Q: What does r2SCAN give for orthorhombic SrIn₃ (Cmcm)?
A: The average volume per atom is 28.9 Å³/atom.

Q: What does r2SCAN give for hexagonal CaLaPd₄Ga₂ (P6̄m2)?
A: The λ_dip (reflectance) is 510 nm and the reflectance at the dip minimum is 40 %.

Q: What does r2SCAN give for Hf2MoFe5B2 (P4/mbm)?
A: The log-log slope of magnetic moment versus volume is 13.3 and the bulk modulus B is 187 GPa.

Q: What does r2SCAN give for trigonal HfMnSb₂ (P3̄m1)?
A: The Hf 5d partial density of states at the Fermi level per eV per Hf atom is 0.64, the Mn 3d partial density of states at the Fermi level per eV per Mn atom is 0.32, the Sb 5s partial density of states at the Fermi level per eV per Sb atom is 0.012 and the Sb 5p partial density of states at the Fermi level per eV per Sb atom is 0.22.

Q: What does r2SCAN give for rhombohedral InAl(BO₃)₂ (R3̄)?
A: The shear elastic modulus is 107 GPa, the modulus of elasticity in tension is 272 GPa, the Poisson's ratio ν is 0.27, the ρ is 4.72 g cm⁻³, the bulk modulus B is 192 GPa and the universal elastic anisotropy (A_U) is 0.66.

Task: estimate the r2SCAN+rVV10 result for monoclinic C₁₂H₆KN₄O₂S (P2₁/m).
Answer: m_e*[010] 13 mₑ, effective electron mass at 19° to the ab-plane normal 16 mₑ and m_e* at 19° from a 18 mₑ

Task: estimate the r2SCAN+rVV10 result for tetragonal CuInSnSe₄ (I4̄).
Answer: in-plane (ab) electron effective mass 0.11 mₑ and electron effective mass m_e* along the c direction 0.18 mₑ

Q: What does r2SCAN give for tetragonal Pd₃Pt (I4/mmm)?
A: The magnetic moment per atom is 0.45 μ_B/atom.

Q: What does r2SCAN+rVV10 shifted to the HSE06 gap give for Ba3BAsS7 (Pnma)?
A: The a-axis refractive index at 589 nm is 2.23, the RI at 589 nm (along b) is 2.36 and the refractive index along the c axis at 589 nm is 2.33.

Task: estimate the r2SCAN with spin–orbit coupling result for cubic Cs₂NaInI₆ (Fm3̄m).
Answer: SOC-induced valence-band spin splitting 0.00 meV, linear-in-k valence-band spin-splitting parameter 0.00 eV Å, spin-splitting energy ΔE (CB) 0.00 meV and conduction-band spin-splitting coefficient α 0.00 eV Å

Task: estimate the r2SCAN+rVV10 result for cubic Cs₄TlCa₃Br₁₂ (Im3̄m).
Answer: E_above_hull 40 meV per atom, crystal binding energy relative to isolated atoms 3.47 eV/atom, ρ 4.09 g cm⁻³ and SOC-corrected formation energy -1.969 eV/atom

Q: What does r2SCAN give for tetragonal Sc₅MgIr₄ (P4/mmm)?
A: The real part of the relative permittivity at 633 nm is -7.9 and the imaginary permittivity ε″ at 633 nm is 14.

Task: estimate the r2SCAN result for the 119Sn Mössbauer parameters of tetragonal RuInSn (P4/nmm).
Answer: Sn isomer shift relative to CaSnO₃ or SnO₂ 1.70 mm/s, Mössbauer quadrupole splitting of tin 0.69 mm/s, EFG V_zz (Sn) -8.29 ×10²¹ V/m² and EFG asymmetry (Sn) 0.00

Task: estimate the r2SCAN result for Cu2AgZn6 (C2/m).
Answer: real part of the relative permittivity at 633 nm -9.6 and imaginary permittivity ε″ at 633 nm 25

Q: What does r2SCAN give for orthorhombic CuBSeS (I2₁2₁2₁)?
A: The electron DOS effective mass is 0.88 mₑ, the effective conduction band density of states (300 K) is 2.1e+19 cm⁻³, the splitting between the lowest and second-lowest conduction bands is 0.96 eV, the m_h* is 0.87 mₑ, the density of states effective mass of holes is 1.1 mₑ and the hole effective density of states (Nv) at 300 K is 2.7e+19 cm⁻³.

Task: estimate the r2SCAN+rVV10 shifted to the HSE06 gap result for trigonal Fr₂SnAs₂S₆ (P3̄m1).
Answer: n_o(589 nm) 3.03 and refractive index along the c axis at 589 nm 2.30